[HSE06 ΔSCF] a-HfO2/a-Al2O3 stack, O atom (bonded to 3 Hf at 2.06 to 2.15 Å; 0.7 Å into the amorphous HfO2 from the interface) in a stack (remark: atoms' shifts narrowly missed their lab check; one small model of the interface): ΔBE(O 1s) vs. the amorphous HfO2 interior mean = 0.07 eV
[BEEF-vdW on rescaled rev-vdW-DF2 geometries] one Cu atom filling a single Ir vacancy 3.5 Å beneath the Si-terminated (011) facet of IrSi, axes b < a < c (remark: the same calculation in rev-vdW-DF2 missed its lab check on pure metals): Cu-for-Ir substitution energy vs. solid copper and iridium = 0.82 eV
[r2SCAN meta-GGA] C in Fd-3m, complex of substitutional O and substitutional N (O_C–N_C), charge -1 (remark: such values missed their lab check): initial-state shift in C 1s core-electron binding energy (ΔCEBE) from its perfect-crystal value, for a single atom 1.8 Å from the defect center = 0.16 eV, initial-state C 1s core-level binding energy shift relative to the pristine crystal, averaged over 2 atoms at 2.0 Å from the defect center (lower value of 2 inequivalent site types at that distance) = -0.04 eV, mean C 1s BE shift vs. defect-free bulk in the initial-state approximation (2 atoms 2.0 Å from the defect centre, higher-valued of 2 groups at this distance) = 0.45 eV, initial-state shift in C 1s core-electron binding energy (ΔCEBE) from its perfect-crystal value, for a single atom 2.4 Å from the defect center = -4.56 eV, initial-state C 1s core-level binding energy shift relative to the pristine crystal, averaged over 2 atoms at 2.6 Å from the defect center (lower value of 2 inequivalent site types at that distance) = -0.69 eV, initial-state chemical shift of the carbon 1s binding energy, referenced to the perfect lattice, for the atom with the higher value of 2 distinct kinds lying 2.6 Å from the centre of the defect = -0.48 eV
[r²SCAN on HSE06 geometries] InGaZnO4 in P2/m, Pt on Ga's site, Ga and Zn ordered in rows, charge +2, spin 1/2, about C1 symmetry, nucleus: O with 1 Pt at 1.91 Å, 1 Ga at 1.93 Å and 1 Zn at 2.11 Å, 1.91 Å from the atom with the most spin: oxygen-17 quadrupole coupling constant (QCC) = 9.59 MHz, spin-up minus spin-down electron count in the atom's Voronoi cell = 0.116 electrons
[DFT-LDA] antipolar orthorhombic (Pbca) HfO2 with Ce on 12.5% of the cation sites, with the dopants filling adjacent cation planes in turn, normal to the polar phase's a axis, stress-free, Hf28Ce4O64 cell (remark: not checked against measurements): relative energy with respect to the ferroelectric Pca2_1 phase = -12.8 meV per formula unit
[DFT (PBEsol)] 3C-CSi in F-43m, Zr substituting for Si (Zr_Si), neutral (remark: from a small supercell, whose images affect the defect strongly): on-site IFC of Zr (isotropic) = 25.1 eV/Å²
[HSE06 hybrid DFT] F_O in amorphous In-Ga oxide (In:Ga = 1:2), at an O site originally bonded to Ga at 1.81 Å, Ga at 1.86 Å, In at 2.06 Å, Fermi level at the conduction band minimum, against ½F2 and ½O2 (remark: a learned potential made the glass; not checked against measurements; one site in one model; the ion has left its site, so it's more like an interstitial near a neutral vacancy): formation energy in charge state -1 = 0.54 eV
[r2SCAN meta-GGA] Cu3Ti-type Cu3Sn, with the a axis shorter than b (remark: not checked against measurements): spin-summed Fermi surface area = 31.5 Å⁻², Fermi velocity averaged over the Fermi surface = 11.2 ×10⁵ m/s, density of states at the Fermi level = 0.250 states/(eV atom)